Simulation summary

1. MgGeNP (space group P3m1), -1% uniaxial strain along [11-20]: PBEsol hole eff. mass (directional harmonic avg.) 0.315 m₀, E(ε) − E(0) 0.822 meV atom⁻¹, longitudinal stress in uniaxial tension (+) or compression (−) -1.569 GPa
2. monoclinic TaLuO4 (space group P2_1/c): PBE (remark: doubtful) hole eff. mass (directional harmonic avg.) 2.817 m₀
3. paraelectric NbLiO3, at 4 GPa: GLLB-SC (remark: doubtful) hole eff. mass (directional harmonic avg.) 2.102 m₀
4. Sc2In3AlN6 (space group Pm), -2% uniaxial strain along [100]: r2SCAN hole eff. mass (directional harmonic avg.) 0.667 m₀, E(ε) − E(0) 4.866 meV atom⁻¹, longitudinal stress in uniaxial tension (+) or compression (−) -6.606 GPa
5. rhombohedral LiHNb2O6 (space group R3), at 1.5 GPa: TPSS hole eff. mass (directional harmonic avg.) 1.686 m₀
6. rhombohedral Al2GaInO6 (space group R3), +1% biaxial strain in the (0001) plane, other dimensions held: PBE (remark: doubtful) hole eff. mass (directional harmonic avg.) 1.769 m₀
7. K2TaNbO6 (space group P4mm), -1% biaxial strain in the (001) plane: r2SCAN (remark: doubtful) hole eff. mass (directional harmonic avg.) 1.481 m₀
8. rhombohedral GaInO3 (space group R32): PBE+D3(BJ) (remark: doubtful) hole eff. mass (directional harmonic avg.) 2.170 m₀
9. orthorhombic GeSi15 (space group Amm2): r2SCAN hole eff. mass (directional harmonic avg.) 0.213 m₀
10. rhombohedral Ge3Si3N8 (space group R3): PBEsol+D3 (remark: doubtful) hole eff. mass (directional harmonic avg.) 1.465 m₀
11. triclinic ZrCaNa2O4 (space group P1): PBEsol (remark: doubtful) hole eff. mass (directional harmonic avg.) 8.751 m₀
12. trigonal ZnMg2O3 (space group P-3m1), +1.6% uniaxial strain along [0001], other dimensions held: r2SCAN hole eff. mass (directional harmonic avg.) 1.103 m₀, E(ε) − E(0) 2.606 meV atom⁻¹, longitudinal stress in uniaxial tension (+) or compression (−) 5.501 GPa
13. rhombohedral TiZrHfS6 (space group R3): rSCAN hole eff. mass (directional harmonic avg.) 0.552 m₀
14. rhombohedral Sr3BaF8 (space group R-3m), +1% biaxial strain in the (0001) plane: PBEsol (remark: doubtful) hole eff. mass (directional harmonic avg.) 2.916 m₀
15. orthorhombic TiHf3O8 (space group Amm2): PBEsol (remark: doubtful) hole eff. mass (directional harmonic avg.) 1.519 m₀
16. monoclinic Al4N3F3 (space group C2), +1% biaxial strain in the (001) plane: PBE hole eff. mass (directional harmonic avg.) 2.143 m₀, E(ε) − E(0) 0.839 meV atom⁻¹, mean biaxial stress (tension positive) 2.985 GPa
17. tetragonal NiCs2O2 (space group I4/mmm), -0.8% biaxial strain in the (001) plane: PBEsol (remark: doubtful) hole eff. mass (directional harmonic avg.) 2.666 m₀
18. cubic perovskite AlLaO3, +1.5% uniaxial strain along [110]: PBE+D3 hole eff. mass (directional harmonic avg.) 0.913 m₀, E(ε) − E(0) 2.585 meV atom⁻¹, longitudinal stress in uniaxial tension (+) or compression (−) 5.046 GPa
19. monoclinic Al2Ga4P5As (space group Cm), +1% biaxial strain in the (001) plane: RPBE hole eff. mass (directional harmonic avg.) 0.266 m₀, E(ε) − E(0) 1.851 meV atom⁻¹, mean biaxial stress (tension positive) 1.367 GPa
20. tetragonal SnCdO2 (space group P4mm): rev-vdW-DF2 hole eff. mass (directional harmonic avg.) 0.721 m₀
21. hexagonal InTe (space group P6_3/mmc): r2SCAN+rVV10+SOC hole eff. mass (directional harmonic avg.) 0.165 m₀, Hill-averaged shear modulus G_H 13.10 GPa, Young's modulus E in the Hill approximation 32.93 GPa, elastic stiffness c11 55.57 GPa, elastic stiffness c12 17.67 GPa; vs measured: InTe (tetragonal, I4/mcm): hole mass 0.26 m_e
22. LiBiV4O12 (space group P-1), at 10 GPa: LDA+U (remark: doubtful) hole eff. mass (directional harmonic avg.) 0.851 m₀
23. trigonal Mo2WS4Se2 (space group P3m1), +1.5% uniaxial strain along [1-100]: rev-vdW-DF2 hole eff. mass (directional harmonic avg.) 0.892 m₀, E(ε) − E(0) 2.444 meV atom⁻¹, longitudinal stress in uniaxial tension (+) or compression (−) 2.859 GPa
24. trigonal ScLaO3 (space group P-3m1): PBEsol hole eff. mass (directional harmonic avg.) 3.615 m₀